PBEsol ΔSCF on r2SCAN+rVV10 geometries gives a C atom (bonded to H, 2 C and Y; one of 12 alike) of intact adsorbed Y(EtCp)3 on silanol-terminated SiO₂ (α-cristobalite, (101) face) with 4.9 single ≡Si–OH sites per nm² (surface concentration Γ = 0.61 nm⁻²) (remark: not checked against measurements) a core-level C 1s binding-energy shift (relative to C bonded to H, 2 C and Y in gaseous Y(EtCp)3, a mean over 12 such atoms) of -0.44 eV.

PBEsol ΔSCF on r2SCAN+rVV10 geometries predicts that a C atom (in C4H10AlO; bonded to 3 H and Al) of the adsorbed product of the step O-H* + AlMe2(OiPr) → O-AlMe(OiPr)* + CH4 on a-HfO₂ (6.7 OH/nm²) (surface concentration Γ = 0.84 nm⁻²) (remark: not checked against measurements; one small patch, and a learned potential made the glass; the product may have lower forms) has a C 1s core-electron binding energy shift (ΔCEBE) relative to C attached to 3 H and Al in an isolated (CH3)2AlOCH(CH3)2 molecule of -1.44 eV.